Calculated properties

Crystal & Case & Method & Remark & Hirshfeld atomic charge q(Si) of the reacting atom at the TS [e] & Hirshfeld atomic charge q(C) of the reacting atom at the TS [e] & Hirshfeld atomic charge q(F) of the reacting atom at the TS [e] \\
\hline
amorphous Si$_{3}$N$_{4}$ surface with 4.3 F/nm² and 4.3 NH/nm² & etch step (*N)SiF3 + COF2(g) → *N(COF) + SiF4(g) (COF2 breaking the last Si-N back bond; once the site has reacted with 2 HF), Si center with bond distances of 1.57, 1.58 and 1.58 Å to F and 1.67 Å to N before reaction, 1.67 Å bond cleaved, 1.16 nm² simulation cell & r2SCAN+rVV10 & one patch of a glass that a learned potential made; one site of one small amorphous model; the surface is metastable, as it has a lower form & 0.57 & 0.28 & -0.06 \\